Crystal	Symmetry	Case	Method	Remark	Result
monoclinic MgLaCu2Si2	#12	neutral lanthanum vacancy defect (Vac(La)), 24-atom cell, chemical potentials of the pure elements	MS-PBEl	doubtful: it includes the strain energy of another functional's geometry	ΔEf 4.62 eV
tetragonal ZrTa4C5	#139	(0 0 1)-oriented surface, 11.2-Å-thick slab	HSE06	doubtful: it includes the strain energy of another functional's geometry	surface formation energy 1.87 J/m^2
Mg2Au4AgZn	P4/mmm	In substituting for Mg (14-fold site), 1 in 8	r2SCAN+SOC	doubtful: it includes the strain energy of another functional's geometry	substitution energy 0.78 eV
trigonal Hf3S4Se2	#157	sheet, number of layers: 4	HSE06+D3	-	energy of cleavage 0.26 J/m^2
hexagonal TiCo6P4	#187	carbon atom occupying a phosphorus lattice site (C(P)) (6-fold site), 1/12 substitution	r2SCAN+rVV10	-	density of states N(E) averaged over approximately EF ± 0.4 eV 0.719 states/eV per atom
orthorhombic Lu2TiO5	#63	(0 0 1)-oriented surface, 15.4-Å-thick slab	HSE06	-	theoretical energy band gap 4.30 eV
FeCoNi3	Cm	-	HSE06	-	density of states N(E) averaged over approximately EF ± 0.4 eV 0.332 states/eV per atom; spin polarization near the Fermi level -37.16 %; max. atomic spin moment ms 3.414 μ_B; mixing enthalpy with respect to C2/m Fe2Ni3 and C2/m Co2Ni3 -29.52 meV/atom
tetragonal YCuSi	#129	indium atom occupying a silicon lattice site (In(Si)), 1/8 substitution	r²SCAN	-	lattice parameter a 4.139 Å; lattice parameter c 6.598 Å; mean distance between the dopant and its 4 nearest neighbours 2.683 Å; per-atom volume change ΔV/V0 2.707 %
orthorhombic La3ScO6	#38	-	HISS	-	theoretical largest spacing between adjacent energy levels near the Fermi level 5.768 eV; theoretical E_gap (HOMO-LUMO) 5.768 eV
tetragonal Hf2TiNbN4	#119	(1 0 0)-oriented surface, 8.8-Å-thick slab	r²SCAN	-	work function 2.42 eV
Zr3SnO8	P-43m	Ga substituting for Sn, 1 in 4	AM05	-	net spin magnetic moment per cell 0.905 μ_B; max. atomic spin moment ms 0.060 μ_B
hexagonal Y3MnAl3Si2	#189	scandium atom occupying an yttrium lattice site (Sc(Y)), 1/9 substitution	SCAN+rVV10	not the ground state; doubtful: it includes the strain energy of another functional's geometry	substitution energy 0.21 eV